Calculated properties

Compound, Symmetry, Case, Method, Result
L12 TaRh3, -, -3.6% strain applied along the [110] axis, hybrid DFT (HSE06), N(E) within ~0.2 eV of EF 0.334 states/eV per atom; mean magnitude of the group velocity on the Fermi surface 7.101 10⁵ m/s; energy difference ΔE with respect to the unstrained lattice 30.35 meV per atom; axial stress under uniaxial loading (tensile positive) -19.77 GPa
monoclinic Na2AcYTe3S, Pm, -, DFT (PBEsol), static dielectric constant 15.5